3C-SiC, Alᵢ diffusion, q=+3 | r²SCAN | three-dimensional migration energy 3.07 eV
rutile TiO₂, C–vacancy pair moving on the O sublattice, q=0 | RPA+ on HSE06's orbitals (remark: The test that the top is a first-order saddle didn't settle; In earlier runs, with structures that HSE06 relaxed itself, its barrier was 1.49 eV, so r2SCAN's may not suit this or the later methods; this method missed its lab check) | three-dimensional diffusion barrier 1.61 eV
polar orthorhombic HfO₂, Inᵢ diffusion, q=+3 | RPA+ on r2SCAN's orbitals (remark: r2SCAN's barrier changed by +0.53 eV from the smaller supercell to the larger, so it may not be converged in the cell's size; this method missed its lab check) | activation energy for migration along [0 0 1] 2.23 eV
θ-Al₂O₃, La–vacancy pair moving on the Al sublattice, q=-3 | r²SCAN (remark: The r2SCAN search in the smaller supercell gave a path whose top lies 0.3 eV above this path's highest saddle in that same cell) | migration barrier Em in the [0 1 0] direction 2.86 eV | two-dimensional migration barrier ΔEm in the (1 0 0) plane (upper limit) 3.47 eV | upper-bound estimate of the three-dimensional migration energy barrier 3.71 eV